Computed values

r2SCAN meta-GGA predicts that UNiP (space group P6_3/mmc) has a largest atomic moment of 2.15 μB, a magnetisation of 0.00 T, a size of the spin polarisation at Fermi level of 0.0 % and a lead of parallel spins over the best other order of -45 meV per magnetic atom.

r2SCAN meta-GGA gives Mn4BiSb3 (space group Pmm2) a largest atomic moment of 3.95 μB, a magnetisation of 0.99 T, a size of the spin polarisation at Fermi level of 5 % and a lead of parallel spins over the best other order of 82 meV per magnetic atom.

r2SCAN+U predicts that SrFe(SO4)2 (space group C2/m) has a largest atomic moment of 3.45 μB, a magnetisation of 0.00 T and a lead of parallel spins over the best other order of -1 meV per magnetic atom.

r2SCAN+U+rVV10 predicts that RbCoI4 (space group P-1) has a largest atomic moment of 2.56 μB and a magnetisation of 0.00 T.

r2SCAN+U predicts that Ba2NiRhO6 (space group P6_3mc) has a largest atomic moment of 1.63 μB, a magnetisation of 0.00 T and a lead of parallel spins over the best other order of -30.3 meV per magnetic atom.

r2SCAN meta-GGA gives Sc5NiSi4 (space group Cmcm) a largest atomic moment of 0.08 μB, a magnetisation of 0.04 T, a size of the spin polarisation at Fermi level of 8 % and a lead of parallel spins over the best other order of 1 meV per magnetic atom.

r2SCAN+U gives MnVF4 (space group P2) a largest atomic moment of 4.30 μB, a magnetisation of 0.10 T and a lead of parallel spins over the best other order of -34.9 meV per magnetic atom.

r2SCAN+U gives Cs2CoO3 (space group Cmcm) a largest atomic moment of 2.85 μB, a magnetisation of 0.00 T and a lead of parallel spins over the best other order of -296 meV per magnetic atom.

r2SCAN meta-GGA gives MoF3 (space group I4/mmm) a largest atomic moment of 1.17 μB, a magnetisation of 0.00 T and a lead of parallel spins over the best other order of -164 meV per magnetic atom. As measured, MoF3 (distorted ReO3 type, R-3c) has an ordered moment of 3 μB (for Mo).

r2SCAN meta-GGA gives NbMnCo (space group Cmcm) (remark: the magnetic order is undecided) a largest atomic moment of 2.80 μB, a magnetisation of 0.22 T, a size of the spin polarisation at Fermi level of 2 % and a lead of parallel spins over the best other order of -44 meV per magnetic atom.

r2SCAN+U predicts that Y2MnInO6 (space group Pmc2_1) has a largest atomic moment of 3.29 μB, a magnetisation of 0.00 T and a lead of parallel spins over the best other order of -14 meV per magnetic atom.

HSE06 hybrid DFT predicts that KCuAsO4 (space group I-4) has a largest atomic moment of 0.77 μB, a magnetisation of 0.11 T and a lead of parallel spins over the best other order of 1 meV per magnetic atom.

r2SCAN meta-GGA predicts that La2MnMoO6 (space group P21/c) has a largest atomic moment of 4.05 μB, a magnetisation of 0.27 T and a lead of parallel spins over the best other order of -46 meV per magnetic atom.

r2SCAN meta-GGA gives CoOsNbO6 (space group P4_2nm) a largest atomic moment of 2.40 μB and a magnetisation of 0.00 T.

r2SCAN meta-GGA predicts that MnSe (space group P63mc) has a largest atomic moment of 4.26 μB, a magnetisation of 0.00 T and a lead of parallel spins over the best other order of -122.8 meV per magnetic atom.

r2SCAN+U gives VPoCl6 (space group R3) a largest atomic moment of 2.50 μB, a magnetisation of 0.00 T and a lead of parallel spins over the best other order of -1 meV per magnetic atom.

r2SCAN+rVV10 gives Cd2Mn5Fe2S10 (space group P-1) a largest atomic moment of 4.24 μB, a magnetisation of 0.00 T and a lead of parallel spins over the best other order of -99 meV per magnetic atom.

r2SCAN meta-GGA predicts that TaVMn (space group Imma) has a largest atomic moment of 1.91 μB, a magnetisation of 0.00 T, a size of the spin polarisation at Fermi level of 0.0 % and a lead of parallel spins over the best other order of -14.3 meV per magnetic atom.

r2SCAN+U predicts that CaNiF5 (space group C2/c) has a largest atomic moment of 0.90 μB, a magnetisation of 0.00 T and a lead of parallel spins over the best other order of -37.2 meV per magnetic atom.

r2SCAN meta-GGA predicts that NiZrF6 (space group Fm-3m) has a largest atomic moment of 1.74 μB, a magnetisation of 0.00 T and a lead of parallel spins over the best other order of -3 meV per magnetic atom.

r2SCAN meta-GGA gives Cs2Rb2IrO4 (space group C2/m) a largest atomic moment of 1.16 μB, a magnetisation of 0.00 T and a lead of parallel spins over the best other order of -5 meV per magnetic atom.

r2SCAN meta-GGA gives NiRh2 (space group Immm) a largest atomic moment of 0.82 μB, a magnetisation of 0.51 T, a size of the spin polarisation at Fermi level of 21 % and a lead of parallel spins over the best other order of 6 meV per magnetic atom.

r2SCAN+rVV10 predicts that VOBr (space group R-3m) (remark: the magnetic order is undecided) has a largest atomic moment of 1.58 μB, a magnetisation of 0.49 T and a lead of parallel spins over the best other order of 0.3 meV per magnetic atom.

r2SCAN meta-GGA predicts that LuHfFe4 (space group F-43m) has a largest atomic moment of 2.49 μB, a magnetisation of 0.93 T, a size of the spin polarisation at Fermi level of 21 % and a lead of parallel spins over the best other order of 162 meV per magnetic atom.